{"formula": "c-silicon", "case": "Ga–Zn defect pair (GaSi–ZnSi), charge 0, spin 1/2, about Cs symmetry, nucleus: Si with 4 Si at 2.35 to 2.36 Å, 3.8 Å from the atom with the most spin, mean of 2 alike", "xc": "DD-PBE0 on HSE06 geometries", "remark": "probably depends on the cell's size", "Voronoi atomic spin population ρ [electrons]": 0.023}
{"formula": "monoclinic hafnium oxide", "case": "Co interstitial defect (Coᵢ), charge +3, spin 1, about Ci symmetry, nucleus: O with 4 Hf at 2.15 to 2.27 Å, 2.58 Å from the atom with the most spin, mean of 2 alike", "xc": "r2SCAN on HSE06 geometries", "Voronoi atomic spin population ρ [electrons]": 0.043}
{"formula": "α-quartz SiO2", "sg": "P3221", "case": "Os on Si's site, charge +1, spin 1/2, about C2 symmetry, nucleus: Os with 4 O at 1.80 to 1.83 Å, part of the defect and with the most spin", "xc": "r2SCAN on HSE06 geometries", "Voronoi atomic spin population ρ [electrons]": 0.612}
{"formula": "4H-silicon carbide", "sg": "P6₃mc", "case": "O–P defect pair (OC–PSi), 4H polytype, charge +2, spin 1/2, on the hexagonal site of C and the quasi-cubic site of Si, about Cs symmetry, nucleus: Si with 4 C at 1.87 to 1.91 Å, 2.91 Å from the atom with the most spin", "xc": "DD-PBE0 on HSE06 geometries", "Voronoi atomic spin population ρ [electrons]": 0.027}